DFT results

[rev-vdW-DF2] lead titanium chloride PbTiCl6 (R3, rhombohedral), 2D form, 2-layer-thick film: cleavage energy = 0.19 J/m²
[PBE+D3(BJ)] GeCr2SiTe6 (R3), sheet, 1 layer: cleavage energy = 0.43 J/m²
[MACE-MPA-0+D3(BJ) (machine-learned potential)] cadmium hafnium chloride CdHfCl6 (R3, rhombohedral), 2D form, 3-layer-thick film: cleavage energy = 0.20 J/m²
[PBE+D3(BJ)] ScSbSeTe2 (Cm, monoclinic), 2D form, 1L: cleavage energy = 0.43 J/m²
[DFT (r2SCAN)] WMoTe4 (Pmn21), sheet, 2 layers (remark: doubtful: it includes the strain energy of another functional's geometry): cleavage energy = -0.07 J/m²
[PBE+D3(BJ)] tantalum tungsten selenide TaWSe4 (Pmmn, orthorhombic), 2D form, 1L: cleavage energy = 0.60 J/m²
[PBE+D3(BJ)] Zn2GeP2Cl2 (C2, monoclinic), 2D form, 1L: cleavage energy = 0.39 J/m²
[PET-MAD-S 1.6+D3(BJ) (machine-learned potential)] H2ZnO2 (P-3m1, trigonal), 2D form, 4-layer-thick film: cleavage energy = 0.62 J/m²